Simulation summary

We ran LDA on the (101) surface plane of KInTe2 (space group I4/mcm) (11.3 Å film) and found that its electron affinity is 3.82 eV.
When a 2D sheet of LaBiO2I2 (space group P4mm) (1 layer) is calculated with r2SCAN+rVV10 (remark: doubtful), the electron affinity is 4.75 eV.
We ran HSE06@PBE on the (11-20) surface plane of Zn2SSe (space group P3m1) (5.9 Å film) and found that its electron affinity is 3.36 eV.
When a 2D sheet of Sb2Te3 (space group Pnma) (1 layer) is calculated with PBE+D3(BJ), the electron affinity is 4.01 eV.